Calculated properties

Formula	Space group	System	Functional	Remark	Result
HI adsorbed on α-cristobalite SiO2(101) with 4.9 single silanols per nm²	-	coverage 0.61 per nm², intact	r²SCAN+rVV10	this method missed its lab check	ΔE_ads (negative means binding) -0.35 eV
aqueous cleavage of the Si-Si bond of SiH2-SiH2 in the ring SiH2(SiH2)3 (a cluster model of amorphous silicon) by HF	-	3 further explicit waters, etchant at 1 mol/L, associative path	PBE0-D3(BJ)/SMD//B3LYP-D4	this method missed its lab check; the change with temperature is unreliable	log10 of the pseudo-first-order Eyring rate constant per bond in s⁻¹ at 80 °C and 1 mol/L etchant 0.7
a-InGaZnO4 model prepared by cooling at 3 K/ps	-	Ga atom (bonded to 5 O; 3.45 Å from the defect) at an O vacancy (charge 0; the missing O was bonded to 3 In and 1 Zn; nearest metals Zn at 1.7 Å, In at 1.8 Å, In at 2.6 Å, In at 3.1 Å and In at 3.3 Å)	r2SCAN	not checked against measurements; a learned potential made the glass; with the core hole its sign may differ	initial-state Ga 1s binding energy relative to the average for gallium in the defect-free film -0.06 eV; ΔEB(Ga 1s, initial state) with respect to the same site in the defect-free cell -0.07 eV
Al(CH3)Cl2 adsorbed on Al-terminated Al3Ti(110)	-	-	rev-vdW-DF2	this method missed its lab check on binding energies	harmonic ΔG_ads at 200 °C, 10 Pa -0.47 eV; harmonic ΔG_ads at 300 °C, 10 Pa -0.22 eV; harmonic ΔG_ads at 400 °C, 10 Pa 0.04 eV
clean (010)-oriented NiSi surface (Pnma convention, b shorter than a and c)	-	Si atom (in Cl4Si2; bonded to 2 Cl and Si, and to Ni of the surface) of reacted Si2Cl6 (split into Cl4Si2 (on Ni and Si) and 2 × Cl (on Si)), coverage 0.89 per nm²	PBEsol ΔSCF on r²SCAN+rVV10 geometries	its lab check passed, but had no case like this; the thin slab distorts; the surface is metastable, as it has a lower form; other products may be lower	binding energy Eb of the silicon 2p3/2 level with respect to the Fermi energy after calibration to one experimental line 100.74 eV; ΔEB(Si 2p3/2) relative to the substrate line 0.97 eV
In-Ga-O in the amorphous phase (In:Ga at. ratio 1:2)	-	In atom (with a share of the trapped electrons; neighbours O at 2.12, 2.15, 2.18 and 2.62 Å; nearest metal In at 2.72 Å; 2.85 Å from the defect) at interstitial H (charge -1; as a hydroxyl; nearest metals Ga at 2.4 Å, In at 2.5 Å, In at 2.8 Å, Ga at 2.9 Å and Ga at 3.0 Å)	LAK on r²SCAN geometries	such values missed their lab check, which had only other elements; a learned potential made the glass; it may ionize in a larger cell; metals trap two of the electrons, and in HSE06 such forms are almost never as stable as charge +1	¹¹⁵In nuclear quadrupole coupling constant (C_Q) -289 MHz; η (EFG) 0.40
gas-phase reaction e + Hf(NH2) → Hf⁺ + NH2 + 2e	-	-	PBE0-D3(BJ)//ωB97X-D3(BJ)	not checked against measurements; an atom's spin-orbit lowering may be too small	0 K thermochemical threshold energy 10.94 eV
wurtzite GaN with Gd on 16.7% of the cation sites	-	(0001) film at +2% biaxial strain, one quasi-random Ga40Gd8N48 cell, single domain	LDA	the same calculation in r2SCAN+rVV10 missed its lab check	d33,f along the film normal 6.42 pm/V
helium–thallium neutral-atom pair in isolation	-	lowest electronic state found, relative to the separate atoms	scalar-relativistic r²SCAN	not checked against measurements	two-body interaction energy at 0.35 Å separation 750.1 eV; two-body interaction energy at 0.4 Å separation 531.5 eV; two-body interaction energy at 0.45 Å separation 384.5 eV; two-body interaction energy at 0.5 Å separation 283.9 eV
O vacancy near the amorphous HfO2/amorphous InGa3Zn2O8 interface	-	1.0 Å into the amorphous HfO2 from interface 1, total charge +1, reaction: H in the O vacancy → the vacancy + H on a nearby anion	r²SCAN + harmonic transition-state theory	one path at one site in one model; only H's modes are counted; no tunnelling; not checked against measurements	kf,H/kf,D at 125 °C 1.8; kf,H/kf,D at 400 °C 1.6
W5Si3 (pentatungsten trisilicide)	I4/mcm	antisite tungsten on the silicon sublattice, site of multiplicity 4 and symmetry 422	RPBE + dilute-defect thermodynamics with r²SCAN vibrations	not checked against measurements	log10 of the equilibrium defect concentration per lattice site at 400 °C in the stoichiometric crystal -10.9; log₁₀ of the thermal-equilibrium defect concentration per lattice site at 400 °C for an 0.2 at.% Si excess -14.3; log₁₀ of the thermal-equilibrium defect concentration per lattice site at 400 °C for an 0.2 at.% W excess -9.6
reaction Mo(Cp)* + O* → Mo(cyclo[CCHCHCHCH])* + OH* on Mo(111)	-	-	harmonic transition-state theory on optB88-vdW//rev-vdW-DF2	the same calculation in rev-vdW-DF2 missed its lab check on barriers	log10 of the forward rate constant in site⁻¹ s⁻¹ at 200 °C and unit coverages -1.6; log10 of the forward rate constant in site⁻¹ s⁻¹ at 300 °C and unit coverages 0.9; log10 of the forward rate constant in site⁻¹ s⁻¹ at 400 °C and unit coverages 2.6; log10 kb (s⁻¹ per site, unit coverages) at 300 °C 8.5
Al3Ru2	I4/mmm	nitrogen interstitial defect, most stable site, N next to 2 Al and 4 Ru, N taken from N2 gas	r²SCAN+rVV10 on rescaled r²SCAN geometries	not checked against measurements	solution energy without ZPE correction 0.25 eV; solution energy with zero-point vibrational energy (ZPVE) evaluated at the r2SCAN level 0.28 eV
cubic indium phosphide	F-43m	native phosphorus interstitial, charge 0, spin 1/2, about Cs symmetry, nucleus: P with 4 In at 2.52 to 2.56 Å, 4.16 Å from the atom with the most spin, mean of 2 alike	r²SCAN on HSE06 geometries	the isotropic part lacks core polarization	isotropic component of the phosphorus-31 hyperfine tensor 29.7 MHz; b(³¹P) (A∥ = a + 2b) 4.07 MHz
Cd-substituted wurtzite ZnS (25% cation-site substitution)	-	stress-free, one quasi-random Zn36Cd12S48 cell	r²SCAN+rVV10	not checked against measurements	static dielectric tensor component ε11 = ε22 at constant strain (3 ∥ c) 8.40; clamped static relative permittivity along the c axis 8.91; in-plane optical dielectric constant (perpendicular to c) 5.43; high-frequency dielectric constant parallel to the c axis 5.54
the aqueous cleavage of the Si-N bond of SiH-NH at a corner of the cage Si4(NH)6, whose other corners bear H (a cluster model of silicon nitride) by water (helped by H3PO4)	-	3 further explicit waters, etchant at 1 mol/L, associative path	B3LYP-D4/C-PCM	this method missed its lab check; rough, as its top isn't a saddle; ωB97M-V's Si-N barriers are far below those from measured etch rates	free-energy increase ΔG at 25 °C between the two states identified by ωB97M-V as setting the barrier 17.7 kJ/mol
Ta(CH3O)3(a) → Ta(CH3O)2(a) + CH3O(a) at the Si-terminated TaSi2(10-12) surface	-	-	harmonic transition-state theory on rev-vdW-DF2	this method missed its lab check on barriers; the surface itself rearranges; only an estimate, as no saddle converged	log10 k_fwd (s⁻¹) at 200 °C 6.4; log10 k_fwd (s⁻¹) at 300 °C 7.6; log10 k_fwd (s⁻¹) at 400 °C 8.4; log10 kb (s⁻¹ per site, unit coverages) at 300 °C 4.4
clean Ru(0001) surface versus an a-TiO2 surface with 4.1 OH groups per nm²	-	initial uptake of bis(ethylcyclopentadienyl)ruthenium after the inhibitor acetic acid (100 Pa; a layer with a one-molecule gap in each cell wherever it stays), precursor at 10 Pa	transition-state theory on optB88-vdW//r²SCAN+rVV10 (no better than guessing on published processes)	r2SCAN+rVV10 missed its lab check on sticking probabilities; first steps on ideal surfaces, not a film's selectivity; one patch of a glass that a learned potential made; the limits are for a further step that takes 1 s or no time; this approach missed its lab check on selectivity; uptake on Ru(0001) is rough; uptake on TiO2 is rough	lower limit of the common logarithm of the Ru(0001)-to-TiO2 uptake-rate ratio at 150 °C -9.2; maximum log10 ratio of uptake rates, Ru(0001) over TiO2, at 150 °C (upper bound) 5.9
selenium–iridium neutral-atom pair in isolation	-	lowest electronic state found, head-on collision, by centre-of-mass energy	scalar-relativistic MP2	not checked against measurements; lacks spin-orbit coupling, which matters here	minimum internuclear distance at a collision energy of 1 eV 1.718 Å; minimum internuclear distance at a collision energy of 3 eV 1.667 Å; minimum internuclear distance at a collision energy of 10 eV 1.549 Å; minimum internuclear distance at a collision energy of 30 eV 1.381 Å; minimum internuclear distance at a collision energy of 100 eV 1.150 Å
diamond cubic silicon	-	defect pair of a substitutional boron impurity and a monovacancy, in its lowest form at each charge	DD-r²SCAN	-	defect relaxation volume in charge state +1 at EF = E_VBM -16.6 Å^3; ΔV_rel (q = +1, EF = EC) -19.3 Å^3; dE_f/dε_∥ ((001) biaxial strain, tension positive, charge state +1, EF = E_VBM) 130 meV/%; rate of change of the formation energy with uniaxial-stress tensile strain along [110], q = +1, Fermi energy at the valence band edge, lowest value over orientations 13 meV/%; formation energy change per unit tensile strain under [110] uniaxial stress, highest value over orientations, q = +1, EF at the valence band maximum 109 meV/%
clean copper (111) surface	-	reaction HfCl4 → HfCl3* + Cl* at a full inhibitor layer of 1,2,4-triazole (bound by triazole → C2H2N3* + ½ H2; 5.4 per nm²), 1.48 nm² cell, gas at 10 Pa	transition-state theory on rev-vdW-DF2//r²SCAN+rVV10	not checked against measurements; from a constrained structure, not a true saddle; the inhibitors move aside, over an unknown barrier; the product can fall back, so it assumes a further step that takes 1 s; with estimated vibrations	log10 of net reaction events per site per second at 150 °C, disregarding competing reactions 2.4; log10 of net reaction events per site per second at 250 °C, disregarding competing reactions 2.0; log10 of net reaction events per site per second at 350 °C, disregarding competing reactions 0.6
O adsorbed on Ge(110):H, one H per top Ge atom	-	coverage 0.74 per nm²	HSE06-D3//r²SCAN+rVV10	not checked against measurements; at best metastable, as a reacted form is lower in r2SCAN+rVV10; a bond of the surface opens	ΔE_ads (negative means binding) -4.59 eV; adsorption energy with respect to 1/2 O2(g) -1.87 eV
monoclinic hafnium oxide	-	tungsten dopant on a hafnium site, charge -1, spin 3/2, about C1 symmetry, nucleus: Hf with 7 O at 2.04 to 2.24 Å, 3.15 Å from the atom with the most spin	r²SCAN on HSE06 geometries	hardly checked against measurements for such a metal; the isotropic part lacks core polarization	Hf-177 isotropic HFCC 7.01 MHz; b(¹⁷⁷Hf) in A∥ = a + 2b 0.18 MHz
bare TiN(100)	-	ordered monolayer of the thiol C18H38S (R-SH → RS* + ½ H2, R = octadecyl), 3.74 molecules per nm², 1 per cell	optB88-vdW on rev-vdW-DF2 geometries	not checked against measurements; noisy by about 0.05 eV	WF of the uncoated surface 3.21 eV